Tl2Ag2TeS4 (space group C2/m); DFT (r2SCAN); convex hull distance ΔE_hull 69 meV atom⁻¹; cohesive energy (E_coh) 2.83 eV per atom; mass density 6.76 g/cm3; E_form (SOC) -0.128 eV per atom
ScFeCo2C (space group P4/mmm); DFT (r2SCAN); average net Bader charge per Sc atom 1.52 e; average net Bader charge per Fe atom 0.08 e; average net Bader charge per Co atom -0.13 e; average net Bader charge per C atom -1.35 e
SrPtAl11 intermetallic (space group C2/m); DFT (r2SCAN); atomic volume 17.6 Å³/atom
MgTiRhIr intermetallic (space group F-43m); DFT (r2SCAN); formation energy from the elements -0.85 eV per atom
BaCaSi (barium calcium silicide) (space group P4/nmm); DFT (r2SCAN); bulk modulus K 32 GPa
Pd4Cu3Sb2 (palladium copper antimonide) (space group C2/m); DFT (r2SCAN); shear modulus of elasticity 35.1 GPa; Young's modulus E 97.6 GPa; Poisson's ratio 0.39; mass density 10.4 g/cm3; K 146 GPa; universal anisotropy index A^U 0.89
Gd2Ir2Cu intermetallic (space group Immm); DFT (r2SCAN); DOS at EF with SOC 0.62 per eV per atom
Ba3Ga4Ge2 (barium gallium germanide) (space group C2/m); DFT (r2SCAN); avg. Im ε_inter for λ from 800 to 2500 nm 13
Mg5Ag4Zn2 intermetallic (space group P-1); DFT (r2SCAN); partial DOS of Ag 4d states at EF per eV and Ag atom 0.027; partial DOS of Zn 3d states at EF per eV and Zn atom 0.004
VMnRu2 (space group Fm-3m); DFT (r2SCAN); reflectance at 450 nm 66 %; reflectance at 550 nm 64 %; reflectance at 633 nm 61 %; reflectance at 650 nm 60 %
YAu7Zn5 (space group Imm2); DFT (r2SCAN); reflectance at 450 nm 65 %; reflectance at 550 nm 71 %; reflectance at 633 nm 73 %; reflectance at 650 nm 74 %
ScCo4Sn6 intermetallic (space group I-42m); DFT (r2SCAN); DOS at EF with SOC 0.42 per eV per atom